Computed values

- an adlayer of NH on Cu(111), 0.9 nm² cell: RPBE//rev-vdW-DF2 mean formation energy per adsorbate (1.1 per nm², against NH3(g) and H2(g)) 1.18 eV, mean formation energy per adsorbate (4.4 per nm², against NH3(g) and H2(g)) 1.18 eV
- an adlayer of IrCp on Ir(211), 1.09 nm² cell: r2SCAN+rVV10//rev-vdW-DF2 (remark: not checked against measurements; at best metastable in rev-vdW-DF2; a forced packing, past saturation) mean formation energy per adsorbate (4.6 per nm², against Ir(s), CH4(g) and H2(g)) 5.84 eV
- adlayer of MoCp on Si-terminated Mo3Si(110), simulation cell of 1.35 nm² in the surface plane: optB88-vdW//rev-vdW-DF2 (remark: not checked against measurements; at best metastable in rev-vdW-DF2; lies above a mixture of thinner and denser layers in rev-vdW-DF2) mean formation energy per adsorbate (3.7 per nm², against Mo(s), CH4(g) and H2(g)) 5.04 eV
- EtCp/Ru(10-15), simulation cell of 1.69 nm² in the surface plane: optB88-vdW//rev-vdW-DF2 (remark: not checked against measurements) mean formation energy per adsorbate (0.6 per nm², against CH4(g) and H2(g)) 4.37 eV, mean formation energy per adsorbate (1.2 per nm², against CH4(g) and H2(g)) 4.42 eV, mean formation energy per adsorbate (1.8 per nm², against CH4(g) and H2(g)) 4.44 eV, mean formation energy per adsorbate (2.4 per nm², against CH4(g) and H2(g)) 4.47 eV, mean formation energy per adsorbate (3.0 per nm², against CH4(g) and H2(g)) 4.94 eV, mean formation energy per adsorbate (4.1 per nm², against CH4(g) and H2(g)) 5.63 eV
- OH(ads) on θ-phase CuAl2(001), Al termination, simulation cell of 1.46 nm² in the surface plane: optB88-vdW//rev-vdW-DF2 (remark: not checked against measurements; the surface itself rearranges; lies above a mixture of thinner and denser layers in rev-vdW-DF2) mean formation energy per adsorbate (5.5 per nm², against H2O(g) and H2(g)) -1.61 eV, mean formation energy per adsorbate (8.2 per nm², against H2O(g) and H2(g)) -1.71 eV
- CH3O adlayer/TiSi(210) (Si-terminated, b < c < a), simulation cell of 0.97 nm² in the surface plane: RPBE//rev-vdW-DF2 (remark: not checked against measurements) mean formation energy per adsorbate (9.2 per nm², against CH4(g), H2O(g) and H2(g)) 1.23 eV, mean formation energy per adsorbate (10.3 per nm², against CH4(g), H2O(g) and H2(g)) 1.44 eV
- adsorbed layer of H atoms on Si-terminated TaSi2(10-12), simulation cell of 1.53 nm² in the surface plane: optB88-vdW//rev-vdW-DF2 (remark: not checked against measurements; the surface itself rearranges) mean formation energy per adsorbate (15.7 per nm², against H2(g)) -0.17 eV, mean formation energy per adsorbate (17.7 per nm², against H2(g)) -0.15 eV, mean formation energy per adsorbate (21.6 per nm², against H2(g)) -0.09 eV
- adlayer of RuCp on Ru/Si-terminated CsCl-type RuSi(110), simulation cell of 0.97 nm² in the surface plane: r2SCAN+rVV10//rev-vdW-DF2 (remark: not checked against measurements; may be too high, as it was run without spin) mean formation energy per adsorbate (1.0 per nm², against Ru(s), CH4(g) and H2(g)) 5.89 eV, mean formation energy per adsorbate (3.1 per nm², against Ru(s), CH4(g) and H2(g)) 6.01 eV, mean formation energy per adsorbate (4.1 per nm², against Ru(s), CH4(g) and H2(g)) 6.24 eV
- Ni(111) with an adlayer of C atoms, simulation cell of 0.85 nm² in the surface plane: rev-vdW-DF2 (remark: not checked against measurements; the surface itself rearranges; lies above a mixture of thinner and denser layers in rev-vdW-DF2) mean formation energy per adsorbate (7.1 per nm², against CH4(g) and H2(g)) 1.57 eV
- adlayer of EtCp on Si-terminated IrSi(011) (axes b < a < c), simulation cell of 1.57 nm² in the surface plane: optB88-vdW//rev-vdW-DF2 (remark: not checked against measurements) mean formation energy per adsorbate (0.6 per nm², against CH4(g) and H2(g)) 5.81 eV, mean formation energy per adsorbate (1.3 per nm², against CH4(g) and H2(g)) 5.76 eV, mean formation energy per adsorbate (1.9 per nm², against CH4(g) and H2(g)) 5.76 eV, mean formation energy per adsorbate (2.5 per nm², against CH4(g) and H2(g)) 5.73 eV, mean formation energy per adsorbate (3.2 per nm², against CH4(g) and H2(g)) 5.87 eV, mean formation energy per adsorbate (3.8 per nm², against CH4(g) and H2(g)) 6.05 eV
- HCOO adlayer on the Pt(111) surface, simulation cell of 1.29 nm² in the surface plane: rev-vdW-DF2 mean formation energy per adsorbate (7.8 per nm², against H2O(g), CH4(g) and H2(g)) 1.81 eV, mean formation energy per adsorbate (8.6 per nm², against H2O(g), CH4(g) and H2(g)) 2.00 eV, mean formation energy per adsorbate (9.3 per nm², against H2O(g), CH4(g) and H2(g)) 2.22 eV
- phosphorus adatom layer on the silicon-terminated (112) surface of the tetragonal polymorph of MoSi2, simulation cell of 1.24 nm² in the surface plane: rev-vdW-DF2 (remark: not checked against measurements; the surface itself rearranges; lies above a mixture of thinner and denser layers in rev-vdW-DF2; may be far too high, as forms that rebuild the surface were set aside) mean formation energy per adsorbate (12.1 per nm², against PH3(g) and H2(g)) -0.43 eV
- adlayer of MeCp on Si-terminated ZrSi2(021) (axes c < a < b), simulation cell of 0.92 nm² in the surface plane: RPBE//rev-vdW-DF2 (remark: not checked against measurements) mean formation energy per adsorbate (1.1 per nm², against CH4(g) and H2(g)) 7.21 eV, mean formation energy per adsorbate (2.2 per nm², against CH4(g) and H2(g)) 7.47 eV, mean formation energy per adsorbate (3.3 per nm², against CH4(g) and H2(g)) 7.68 eV, mean formation energy per adsorbate (4.4 per nm², against CH4(g) and H2(g)) 7.99 eV, mean formation energy per adsorbate (5.5 per nm², against CH4(g) and H2(g)) 8.55 eV
- atomic Al adsorbed on Al/Ni-terminated NiAl(110), simulation cell of 0.94 nm² in the surface plane: rev-vdW-DF2 (remark: not checked against measurements; at best metastable in rev-vdW-DF2) mean formation energy per adsorbate (14.9 per nm², against Al(s)) -0.21 eV
- adlayer of NiCp on Si-terminated NiSi2(111), simulation cell of 1.54 nm² in the surface plane: rev-vdW-DF2 (remark: not checked against measurements; the surface itself rearranges; at best metastable in rev-vdW-DF2) mean formation energy per adsorbate (5.2 per nm², against Ni(s), CH4(g) and H2(g)) 5.84 eV
- Sc/Al3Sc(111) adlayer system with atomic Sc on the mixed Al/Sc termination, simulation cell of 1.16 nm² in the surface plane: rev-vdW-DF2 (remark: not checked against measurements) mean formation energy per adsorbate (0.9 per nm², against Sc(s)) 0.43 eV, mean formation energy per adsorbate (8.6 per nm², against Sc(s)) 0.05 eV, mean formation energy per adsorbate (10.3 per nm², against Sc(s)) 0.03 eV, mean formation energy per adsorbate (11.2 per nm², against Sc(s)) 0.08 eV, mean formation energy per adsorbate (13.8 per nm², against Sc(s)) 0.23 eV
- Cp/Si-terminated CoSi2(111), simulation cell of 1.49 nm² in the surface plane: optB88-vdW//rev-vdW-DF2 (remark: not checked against measurements; a forced packing, past saturation) mean formation energy per adsorbate (6.1 per nm², against CH4(g) and H2(g)) 6.34 eV
- adlayer of iPr-amd on Ni/Si-terminated NiSi(111), 1.54 nm² cell, iPr-amd: N,N'-diisopropylacetamidinate: r2SCAN+rVV10//rev-vdW-DF2 (remark: not checked against measurements) mean formation energy per adsorbate (0.6 per nm², against CH4(g), NH3(g) and H2(g)) 5.25 eV, mean formation energy per adsorbate (1.3 per nm², against CH4(g), NH3(g) and H2(g)) 5.50 eV, mean formation energy per adsorbate (1.9 per nm², against CH4(g), NH3(g) and H2(g)) 5.87 eV, mean formation energy per adsorbate (2.6 per nm², against CH4(g), NH3(g) and H2(g)) 6.63 eV
- Cp/Si-terminated NbSi2(10-12), simulation cell of 1.53 nm² in the surface plane: r2SCAN+rVV10//rev-vdW-DF2 (remark: not checked against measurements) mean formation energy per adsorbate (4.6 per nm², against CH4(g) and H2(g)) 6.37 eV
- C2H5 adlayer on the W(110) surface, simulation cell of 1.14 nm² in the surface plane: RPBE//rev-vdW-DF2 mean formation energy per adsorbate (0.9 per nm², against CH4(g) and H2(g)) 1.29 eV, mean formation energy per adsorbate (2.6 per nm², against CH4(g) and H2(g)) 1.37 eV, mean formation energy per adsorbate (3.5 per nm², against CH4(g) and H2(g)) 1.43 eV, mean formation energy per adsorbate (5.3 per nm², against CH4(g) and H2(g)) 1.55 eV, mean formation energy per adsorbate (6.1 per nm², against CH4(g) and H2(g)) 1.78 eV, mean formation energy per adsorbate (7.9 per nm², against CH4(g) and H2(g)) 2.14 eV
- layer of adsorbed acetylacetonate ligands on the Al/Rh-terminated RhAl(110) surface, 1.01 nm² cell, acac: acetylacetonate: optB88-vdW//rev-vdW-DF2 (remark: not checked against measurements) mean formation energy per adsorbate (1.0 per nm², against CH4(g), H2O(g) and H2(g)) 3.98 eV, mean formation energy per adsorbate (2.0 per nm², against CH4(g), H2O(g) and H2(g)) 3.88 eV, mean formation energy per adsorbate (3.0 per nm², against CH4(g), H2O(g) and H2(g)) 3.85 eV, mean formation energy per adsorbate (4.0 per nm², against CH4(g), H2O(g) and H2(g)) 4.10 eV
- layer of atomically adsorbed N on the (010) facet of ScSi terminated by scandium and silicon (indexed with c < a < b), simulation cell of 1.16 nm² in the surface plane: RPBE//rev-vdW-DF2 (remark: not checked against measurements; the surface itself rearranges; lies above a mixture of thinner and denser layers in rev-vdW-DF2; the thin slab's top layer has slid) mean formation energy per adsorbate (12.0 per nm², against N2(g)) -0.77 eV
- HCOO adlayer on the Rh(111) surface, simulation cell of 1.01 nm² in the surface plane: rev-vdW-DF2 mean formation energy per adsorbate (8.9 per nm², against H2O(g), CH4(g) and H2(g)) 1.50 eV, mean formation energy per adsorbate (9.9 per nm², against H2O(g), CH4(g) and H2(g)) 1.81 eV
- CN overlayer on the Si-terminated (011) face of PtSi (b < a < c axis setting), simulation cell of 1.58 nm² in the surface plane: RPBE//rev-vdW-DF2 (remark: not checked against measurements; the surface itself rearranges; at best metastable in rev-vdW-DF2; a forced packing, past saturation; may be far too high, as forms that rebuild the surface were set aside) mean formation energy per adsorbate (11.4 per nm², against CH4(g), NH3(g) and H2(g)) 3.80 eV
- NH adlayer on the Mo(111) surface, simulation cell of 1.2 nm² in the surface plane: RPBE//rev-vdW-DF2 (remark: the surface itself rearranges) mean formation energy per adsorbate (9.2 per nm², against NH3(g) and H2(g)) -0.31 eV, mean formation energy per adsorbate (11.6 per nm², against NH3(g) and H2(g)) -0.20 eV, mean formation energy per adsorbate (12.5 per nm², against NH3(g) and H2(g)) -0.10 eV, mean formation energy per adsorbate (17.5 per nm², against NH3(g) and H2(g)) 0.28 eV, mean formation energy per adsorbate (19.1 per nm², against NH3(g) and H2(g)) 0.41 eV
- OH adsorbed on Al/Co-terminated CoAl(110), simulation cell of 0.91 nm² in the surface plane: optB88-vdW//rev-vdW-DF2 (remark: not checked against measurements; lies above a mixture of thinner and denser layers in rev-vdW-DF2) mean formation energy per adsorbate (6.6 per nm², against H2O(g) and H2(g)) -0.96 eV, mean formation energy per adsorbate (8.8 per nm², against H2O(g) and H2(g)) -0.96 eV
- atomic F adlayer on Hf/N-terminated HfN(100), simulation cell of 1.03 nm² in the surface plane: optB88-vdW//rev-vdW-DF2 (remark: not checked against measurements; the surface itself rearranges; the program warned about an electronic state; may be far too high, as forms that rebuild the surface were set aside) mean formation energy per adsorbate (19.5 per nm², against F2(g)) -4.29 eV
- atomic O adlayer on N-terminated ε-TaN(10-11), simulation cell of 1.12 nm² in the surface plane: optB88-vdW//rev-vdW-DF2 (remark: not checked against measurements) mean formation energy per adsorbate (0.9 per nm², against O2(g)) -4.79 eV, mean formation energy per adsorbate (3.6 per nm², against O2(g)) -4.73 eV, mean formation energy per adsorbate (5.4 per nm², against O2(g)) -4.36 eV
- F adatom layer on the Si-terminated (111) face of C54-type TiSi2, simulation cell of 1.36 nm² in the surface plane: rev-vdW-DF2 (remark: not checked against measurements; the surface itself rearranges; lies above a mixture of thinner and denser layers in rev-vdW-DF2) mean formation energy per adsorbate (2.2 per nm², against F2(g)) -3.93 eV
- an adlayer of CH3CH(CH3)O on Al-terminated γ-TiAl(110), 1.37 nm² cell: rev-vdW-DF2 (remark: not checked against measurements; the surface itself rearranges) mean formation energy per adsorbate (5.1 per nm², against CH4(g), H2O(g) and H2(g)) 0.98 eV, mean formation energy per adsorbate (5.8 per nm², against CH4(g), H2O(g) and H2(g)) 1.24 eV
- N(CH3)2 adsorbed on Si/Ti-terminated Ti5Si3(0001), simulation cell of 1.44 nm² in the surface plane: rev-vdW-DF2 (remark: not checked against measurements; the surface itself rearranges; a forced packing, past saturation) mean formation energy per adsorbate (6.9 per nm², against CH4(g), NH3(g) and H2(g)) 1.95 eV
- adlayer of iPr-amd on Co/Si-terminated CoSi(100), 1.56 nm² cell, iPr-amd: N,N'-diisopropylacetamidinate: rev-vdW-DF2 (remark: not checked against measurements) mean formation energy per adsorbate (0.6 per nm², against CH4(g), NH3(g) and H2(g)) 4.66 eV, mean formation energy per adsorbate (1.3 per nm², against CH4(g), NH3(g) and H2(g)) 4.65 eV, mean formation energy per adsorbate (1.9 per nm², against CH4(g), NH3(g) and H2(g)) 5.00 eV